Computed values

compound, space group, system, functional, remark, result
elementary step *MoF6 → *MoF5 + *F on tetragonal-phase MoSi2(110) with mixed Mo/Si termination, -, -, rev-vdW-DF2, DFT didn't follow the whole path, r(Mo···F) of the scissile bond in the transition structure 2.13 Å; modulus of the imaginary harmonic frequency of the transition structure on a rigid slab 35 cm-1; transition-state net Bader charge of the adsorbate -1.35 e; ΔZPE‡ (forward) -0.01 eV
"GaN(0001) with 75% of the surface Ga atoms terminated by OH and 25% by H2O, after adsorption of 3.8 HF/nm²", -, 1.05 nm² cell, HSE06//r2SCAN+rVV10, "a rebuilt layer, which a real surface needn't reach; the polar slab has an unscreened field; the starting surface has a lower form", surface-modification-induced change in vacuum level relative to the electrostatic potential at the slab center 0.78 eV
polar orthorhombic ZrO2 (space group 29) with cation-site Y at 12.5% and compensating O vacancies on 3.12% of the O sublattice, -, "(111) film at 0% biaxial strain, one quasi-random Zr28Y4O62 cell, uniform polarization reversal through the tetragonal structure", r2SCAN+rVV10, not checked against measurements; a more distorted form of the stress-free polar phase is lower; the reversed state isn't stable, barrier toward the tetragonal phase 5.4 meV per formula unit
gallium monoarsenide (GaAs), -, "complex formed by a vacant Ga site and a Te-on-As substitution, charge -1, spin 1/2, about Cs symmetry, nucleus: As with 3 Ga at 2.45 Å, with the most spin", HSE, sensitive to the k-mesh; the isotropic part lacks core polarization; in a test radical the isotropic part was over 25% off the all-electron value, "⁷⁵As principal hyperfine coupling constant of smallest magnitude 199 MHz; principal HFCC A(⁷⁵As), intermediate in magnitude 201 MHz; largest-magnitude principal value of the ⁷⁵As hyperfine tensor 683 MHz"
Ge(100)-(2×1)-H with singly H-terminated dimer atoms, -, "reaction Ge-H* + MgCp2 → Ge-Mg(C5H5)* + CpH (ligand exchange on a hydrogen-ended surface), 1.28 nm² cell", RPBE//r2SCAN+rVV10, not checked against measurements, barrier height referenced to the adsorbed state 1.22 eV; E_TS relative to separated reactants 1.60 eV; reverse barrier height with respect to the products in their adsorbed state 0.84 eV; overall kinetic barrier for reaction and desorption (largest cumulative climb between any state and a later one) 1.60 eV
"amorphous mixed oxide of indium, gallium and zinc in the atomic proportions 4:1:1", -, "O atom (bonded to 2 In and 1 Ga; 3.82 Å from the defect) at an O vacancy (charge +2; the missing O was bonded to 2 In and 1 Ga; nearest metals In at 2.0 Å, Ga at 2.1 Å, In at 2.7 Å, Zn at 3.1 Å and Ga at 3.1 Å)", r²SCAN, "not checked against measurements; a learned potential made the glass; without the cell's charged background, about 0.2 eV higher per unit of positive charge; with the core hole its sign may differ", initial-state O 1s core-level shift (CLS) from the mean O binding energy in the defect-free film 0.37 eV; initial-state oxygen 1s core-electron binding energy minus that of the same atom without the defect 0.55 eV
bare α-Al2O3(1-102), -, "ordered monolayer of C6H6O (R-OH → RO* + H*, R = phenyl, H* on a surface anion), 2.74 molecules per nm², 2 per cell", BEEF-vdW on rev-vdW-DF2 geometries, not checked against measurements, grafting energy per molecule from the vapour onto the ungrafted surface (favourable when negative) -1.69 eV
gaseous IrO(EtCp)(CO), -, -, ωB97X-D3(BJ), -, total dipole moment 5.57 D
the second transition state in the aqueous cleavage of the Si-Sb bond of SiF3-SbH2 (a cluster model of antimony-doped silicon) by OH⁻, -, "3 further explicit waters, etchant at 1 mol/L, associative path; at this point: Si-Sb breaks", B3LYP-D4/C-PCM, -, d(Si–Sb) for the bond to the leaving group 3.550 Å; magnitude of the imaginary vibrational frequency 62 cm-1
SiHCl3* dissociation into SiCl3* and H* on Si-terminated TaSi2(10-12) with 7.9 preadsorbed Cl atoms per nm², -, 1.53 nm² cell, rev-vdW-DF2, "this method missed its lab check on clean surfaces' barriers; the surface itself rearranges; the layer rearranges into a lower form than its reference; counts from the reactant's rearranged layer; the top may be too high, as its layer is in a higher form than the reactant's; may include a further rebuilding of the surface", activation energy (E_a) relative to the adsorbed reactant state 1.50 eV
bare Pt(111) surface, -, "surface Pt atom (bonded to 9 Pt, and to N and Hf of the adsorbate; 0.3 Å above the adsorbate-free surface's top heavy atom) beside the adsorbed product of the step Hf(NMe2)4 → Hf(NMe2)3* + NMe2*, coverage 0.94 per nm²", r2SCAN ΔSCF on r2SCAN+rVV10 geometries, "its lab check passed, but had no case like this; the program warned about the relaxation's electronic state; the product may have lower forms", "Pt 4f7/2 binding energy (referenced to the Fermi level, calibrated to one measured line) 71.33 eV; E_B(Pt 4f7/2) − E_B(substrate Pt 4f7/2) 0.27 eV; initial-state component of the Pt 4f7/2 binding energy shift with respect to the substrate line 0.10 eV; final-state contribution to the Pt 4f7/2 core-level shift relative to the substrate peak 0.17 eV"
"hydroxylated α-cristobalite SiO2(101) (single silanols, 4.9 OH/nm²)", -, "band of the O-H stretch of OH bonded to Si and Zr (one mode per cell) at the reacting site before the step Zr-O-H* + Hf(NMe2)4 → Zr-O-Hf(NMe2)3* + HNMe2 (earlier: ZrCl4 binds at O-H and loses Cl as HCl, then H2O replaces the grafted group's Cl with OH, releasing HCl (three times)), 1.6 nm² cell", rev-vdW-DF2, such values missed their lab check in r2SCAN+rVV10, harmonic normal-mode frequency 3581 cm-1
a-In-Zn-O (cation ratio In:Zn = 1:3), -, "O atom (bonded to 4 Zn; 4.00 Å from the defect) at an O vacancy (charge +2; the missing O was bonded to 4 Zn; nearest metals Zn at 1.5 Å, Zn at 1.9 Å, Zn at 2.8 Å, Zn at 2.9 Å and Zn at 3.0 Å)", r²SCAN, such values missed their lab check; a learned potential made the glass; includes a lasting rearrangement of the glass, NQCC C_Q for ¹⁷O -2.94 MHz; η (EFG) 0.88
Al, Fm-3m, "randomly placed W atoms on Al sites, 2.9 per 100 lattice sites", GGA-PBEsol, -, theoretical density 3.26 g/cm3; relative volume difference from the pristine crystal with the same number of sites (uncertain by 0.5 percentage points or more) -1.0 %
O vacancy with 2 H atoms added near the interface of a HfO2/SiO2 gate stack on Si0.75Ge0.25(001) strained to Si, -, "1.3 Å into the amorphous SiO2 from interface 1, the upper (001) face of Si0.75Ge0.25 against SiO2", TASK, one site in one model; shallow levels aren't counted, stable charge from the valence band maximum to the conduction band minimum of Si0.75Ge0.25 0.00 e
(2×1)-reconstructed Si(100) carrying one H on every dimer atom, -, "etch step (*Si)SiBr3 + Br(g) → *Si• + SiBr4(g) (Br• breaking the last Si-Si back bond; once the site has reacted with 2 HBr), 1.18 nm² cell", RPBE//r2SCAN+rVV10, r2SCAN+rVV10 missed its lab check on barriers; a barrierless path may exist; semilocal DFT tends to lower or remove radicals' barriers; the path was followed in a higher electronic state; without the halogen atom's spin-orbit coupling, transition state energy with respect to the separated reactants 0.48 eV